Calculated properties

boron nitride, free-standing 2D crystal; PBE+D3(BJ); ionization energy 5.81 eV
Mg2AsCl (R3m, #160), (11-20) facet, 4.4 Å thick layer; PBE+D3; ionization energy 5.44 eV
Th2CeO6 (Immm, #71), (001) facet, 17.5 Å thick layer; HSE06; ionization energy 5.24 eV
ordered Hf0.5Ti0.5O2 (I-4m2, #119), (100) facet, 3.9 Å thick layer; r2SCAN; ionization energy 7.54 eV
strontium sulphide, film with its surfaces parallel to the (001) planes, film thickness ~12 Å; PBE0@PBE; ionization energy 5.66 eV
fcc lanthanum trihydride, (110) facet, 7.8 Å thick layer; PBE; ionization energy 2.69 eV
ordered Ge0.5Sn0.5O2 (Cmmm, #65), (010) facet, 9.8 Å thick layer; PBE+D3(BJ); ionization energy 6.99 eV
GeSi3 (C2/m), (001) surface, 6.7 Å film, hydrogen-capped; PBE; ionization energy 5.16 eV
corundum-type indium(III) oxide (R-3c, #167), (0001) facet, 9.8 Å thick layer; r2SCAN; ionization energy 6.55 eV; vs observed: In2O3 (Ia-3): ionisation energy 8.15 eV
scandium aluminate (C2/m, #12), (100) facet, 6.2 Å thick layer; PBEsol; ionization energy 6.63 eV
3R-molybdenum diselenide (R3m, #160), free-standing 2D crystal, 4-layer slab; PBE+D3(BJ) (remark: doubtful); ionization energy 4.98 eV
Bi3SbTe6 (Cm, #8), free-standing 2D crystal, 1L; PBE0@PBE; ionization energy 5.86 eV
In3PAsSb (Imm2, #44), (010) facet, 8.9 Å thick layer; r2SCAN; ionization energy 4.90 eV
ordered BiSbS1.5Te1.5, free-standing 2D crystal; r2SCAN; ionization energy 5.64 eV
BiSeI (Pnma), (010) surface, 8.4 Å film; HSEsol; ionization energy 6.38 eV; vs observed: BiSeI (Pnma): ionisation energy 6.3 eV (approximate, BiOI contamination on sample surface)
monoclinic GaAlO3 (C2/m, #12), (001) facet, 22.2 Å thick layer; PBEsol; ionization energy 6.69 eV